Simulation summary

HSE06 on r2SCAN geometries run on amorphous In-Ga-Zn oxide (In:Ga:Zn = 1:2:1), metal with the most spin at an O vacancy (charge +1) (remark: not checked against measurements; a learned potential made the glass; this method's Ga and In couplings were 30 to 70% too small in two measured radicals; the isotropic part lacks core polarization; such forms are almost never the stable ones; some sites aren't minima in HSE06) finished: isotropic ⁶⁹Ga hyperfine coupling (mean over 24 sites where that is Ga) = 2103 MHz, isotropic ⁶⁹Ga hyperfine coupling (lowest of 24 sites where that is Ga) = 757 MHz, isotropic ⁶⁹Ga hyperfine coupling (highest of 24 sites where that is Ga) = 4026 MHz, scatter (1σ) of the isotropic ⁶⁹Ga hyperfine coupling (over 24 sites where that is Ga) = 1011 MHz
r2SCAN+rVV10 run on wurtzite AlN with Sc replacing Al at the 180° domain wall on (21-30), an IDB* with a kink every 2½ cells, whose step moves those kinks, at +4% biaxial strain across the polar axis, charge 0, one defect per 83 Å² of wall (remark: not checked against measurements) finished: binding energy between defect and domain wall, E_b > 0 for attraction = 0.156 eV, abs(ΔE) between the two domains = 0.000 eV
DFT-r2SCAN run on O vacancy near the Al₂O₃/4H-SiC(0001) interface, 5.3 Å into the amorphous Al2O3 from interface 2, the C face, (000-1), of 4H-SiC against Al2O3, at a site bonded to 3 Al, Fermi level at the VBM of 4H-SiC, against O2 molecules (remark: one site in one model; not checked against measurements) finished: defect formation energy in charge state +1 = 5.36 eV
PBEsol at r2SCAN's lattice run on β-gallia, P-on-Ga substitution, charge +2, at a 4-fold site of Ga, Cs symmetry, local vibrational mode: the 2nd highest of 4 (remark: its lab check passed, but had no case like this) finished: wave number within the harmonic approximation = 944 cm-1
r2SCAN+rVV10 run on SiMe3(NMe2) adsorbed on fluorinated rutile TiO2(110), with 5.2 terminal F and 5.2 bridging F per nm², coverage 0.87 per nm², intact (remark: the gap nearly closes, so it's sensitive to the cell and method; the surface is metastable, as it has a lower form) finished: q_ads (Bader, net) = 0.64 e, shift in the local vacuum level above the surface upon adsorption = -1.99 eV, absolute net spin population of the adsorbate from Hirshfeld analysis = 0.63 Bohr magnetons
DFT (LDA) run on vacancy-compensated Mg-doped Pca2₁ HfO₂, Mg on 6.25% of cation sites and vacancies on 3.12% of O sites, (111) film at +2% biaxial strain, one quasi-random Hf30Mg2O62 cell (remark: not checked against measurements) finished: a = 5.201 Å, b = 5.024 Å, cell length c = 5.026 Å
optB88-vdW//rev-vdW-DF2 run on surface reaction CH₃CHC_ads → CH₂CHC_ads + H_ads on single-crystal Co(0001) (remark: not checked against measurements) finished: energy of reaction with all species adsorbed separately = 0.10 eV
r2SCAN on HSE06 geometries run on monoclinic HfO2 (space group P21/c), Si on Hf's site next to interstitial O, charge +1, spin 1/2, about C1 symmetry, nucleus: O with 1 O at 1.32 Å, 1 Si at 1.83 Å and 1 Hf at 2.68 Å, part of the defect and with the most spin (remark: the sign means little, as η is near 1) finished: quadrupolar coupling constant χ of oxygen-17 = 11.6 MHz
RPBE + defect scattering theory run on RhSi (space group Pnma), off-center B on Rh's site (remark: not checked against measurements; only the initial slope, as a whole at.% may add far less) finished: Δρ_0,avg/c in the dilute limit = 167 μΩ cm per at.%
r2SCAN + Landauer transport run on CsCl-type NiAl Σ5(210)[001] STGB decorated with C interstitials, 5.45 solute atoms per nm² (remark: this method missed its lab check on pure metals' clean boundaries; the solute changed the boundary's structure; may not be converged) finished: excess specific resistance relative to the clean boundary = 0.127 fΩ m², resistance–area product (RA) = 0.944 fΩ m², average electron reflection coefficient = 49.0 %, Landauer conductance per unit cross-sectional area = 0.5187 ×10¹⁵ S/m²
DD-RSH-CAM run on ordered Hf₀.₅Zr₀.₅O₂ (space group Cmmm), Ti in an interstitial position (remark: a lower state may be missing; less sure for a partly filled d or f shell; the carriers may be the host's own; a charge may not be stable; this method missed its lab check) finished: ε(−/2−) − E_v = 5.98 eV, E_c − ε(−/2−) = 0.47 eV
ωB97M-V//ωB97X-D3(BJ) run on removal of a neutral OH fragment from ZrCl(OH)₃⁺ in vacuum to leave ZrCl(OH)₂⁺ (remark: not checked against measurements; a structure keeps a stray imaginary mode) finished: energy change on dissociation at 0 K = 1.80 eV
PBEsol + transition-state theory with r2SCAN vibrations run on yttrium monosilicide (YSi) (space group Cmcm), Y self-interstitial (remark: the same calculation in r2SCAN missed its lab check on diffusion in compounds) finished: log10(D_defect,c / cm² s⁻¹) at 300 °C = -12.4
r2SCAN+rVV10//rev-vdW-DF2 run on reaction MoH2Cp2* → MoH2(cyclo[CCHCHCHCH])(Cp)* + H* on Mo(321) (remark: the same calculation in rev-vdW-DF2 missed its lab check; it probably has a faster way to split) finished: activation barrier relative to the adsorbed reactant = 0.44 eV, saddle-point energy with respect to the gaseous reactant = -4.63 eV
optB88-vdW//rev-vdW-DF2 run on the reaction C2H4* → CH2CH* + H* on Si-terminated tetragonal MoSi2(112) (remark: the same calculation in rev-vdW-DF2 missed its lab check; the surface itself rearranges) finished: activation barrier relative to the adsorbed reactant = 1.26 eV, saddle-point energy with respect to the gaseous reactant = -0.03 eV
scalar-relativistic r2SCAN run on isolated neutral S–Cs diatomic system, lowest electronic state found finished: highest occupied orbital eigenvalue ε_H at 2 Å = -3.53 eV, highest occupied orbital eigenvalue ε_H at 2.2 Å = -4.38 eV, highest occupied orbital eigenvalue ε_H at 2.4 Å = -4.63 eV
LC-ωPBE-D3(BJ)/SMD//B3LYP-D4 run on acid hydrolysis of the Si–F bond in Si(OH)₂F-F by aqueous H₃O⁺, 3 further explicit waters, etchant at 1 mol/L, associative path (remark: this method missed its lab check; probably too high, as the hydronium must stay beside the bond) finished: G_rel of the reactant complex (RC) at 25 °C, with the infinitely separated reactants set to zero = 34.8 kJ/mol, ΔG of TS1 for Si-O bond formation at 25 °C with respect to the separate reactants = 65.9 kJ/mol, free energy of intermediate 1 (adduct) at 25 °C with respect to the separated reactants = 51.2 kJ/mol, Gibbs free energy of TS2 (2 H transfers) relative to the separated reactants at 25 °C = 91.5 kJ/mol, ΔG(separated reactants → adduct Int2) at 25 °C = 58.6 kJ/mol, TS3 free energy vs. free reactants (H transfer with Si-F bond rupture, 25 °C) = 86.8 kJ/mol
ωB97M-V//r2SCAN+rVV10 run on amorphous SiO₂ with 4.1 OH/nm², reaction [C2H3O2]* + Ta(NMe2)5 → NMe2* + [C2H3O2]Ta(NMe2)4 (Ta(NMe2)5 = pentakis(dimethylamido)tantalum) at a full inhibitor layer of acetic acid (bound by AcOH + OH* → C2H3O2* + H2O; 3.4 per nm²), 1.45 nm² cell (remark: not checked against measurements; one patch of a glass that a learned potential made; the slab has a lower form) finished: E(adsorbed products) − E(separated reactants) = -1.70 eV, reaction energy between isolated reactants and isolated products = -0.82 eV
transition-state theory on rev-vdW-DF2//r2SCAN+rVV10 (no better than guessing on published processes) run on OH-terminated Cu₂O(100) (5.6 bridging groups per nm², a model for native Cu oxide) relative to OH-terminated amorphous SiO₂ (4.1 groups per nm²), initial uptake of tricarbonyl(trimethylenemethane)ruthenium after the inhibitor butylphosphonic acid (100 Pa; a full layer wherever it stays), precursor at 10 Pa (remark: this method missed its lab check on sticking probabilities; first steps on ideal surfaces, not a film's selectivity; one patch of a glass that a learned potential made; the reference surface relaxed to a lower form; the slab has a lower form; this approach missed its lab check on selectivity; uptake on SiO2 may be too high; uptake on oxidised Cu may be too low) finished: log10(rate on oxidised Cu / rate on SiO₂) at 150 °C = -63.9, log10(rate on oxidised Cu / rate on SiO₂) at 250 °C = -51.5, log10(rate on oxidised Cu / rate on SiO₂) at 350 °C = -43.1
harmonic transition-state theory on rev-vdW-DF2 run on reaction Co(CH₂CHCH)* → Co* + CH₂CHCH* on Al/Co-terminated CoAl(110) (remark: this method missed its lab check on barriers; the program warned about an electronic state) finished: base-10 logarithm of the forward reaction rate constant in s⁻¹ at 200 °C = 9.0, base-10 logarithm of the forward reaction rate constant in s⁻¹ at 300 °C = 9.6, base-10 logarithm of the forward reaction rate constant in s⁻¹ at 400 °C = 10.1, log10 of the reverse rate coefficient in s⁻¹ per surface site at 300 °C, for unit coverages of the reacting species = 8.9
CCSD(T)//ωB97X-D3(BJ) run on reaction BBr₃(g) + e⁻ → BBr₂⁺(g) + Br(g) + 2e⁻ (remark: not checked against measurements) finished: E_th (thermochemical, 0 K) = 11.31 eV
rev-vdW-DF2 run on CHOH* decomposition to COH* + H* over Mo/N-terminated β-Mo₂N(001) (remark: not checked against measurements; the program warned about an electronic state) finished: energy of reaction with all species adsorbed separately = -0.55 eV
PBEsol + Boltzmann transport with a constant relaxation time run on IrMg₃ (space group P6₃cm), r2SCAN structure (remark: the same calculation in r2SCAN missed its lab check on Hall coefficients for a constant mean free path; the mean Hall coefficient's sign depends on the scattering that is assumed) finished: ordinary Hall coefficient R_0 at 295 K in a weak field parallel to a (negative for electron-like carriers) = 0.814 ×10⁻¹⁰ m³/C, ordinary Hall resistivity per unit field ρ_H/B at 295 K for weak B along c (negative for electron-like conduction) = 3.69 ×10⁻¹⁰ m³/C, ordinary Hall coefficient R_0 in the weak-field limit at 295 K, averaged over directions (negative for electron-like carriers) = 1.77 ×10⁻¹⁰ m³/C
r2SCAN with semicore states run on amorphous InZnO_x (In/Zn = 1/1), O atom (bonded to 1 In and 3 Zn at 1.94 to 2.23 Å), defect-free, quenched sample 4 (remark: such values missed their lab check; a learned potential made the glass; the sign means little, as η is near 1) finished: ¹⁷O quadrupolar coupling constant C_Q = 1.98 MHz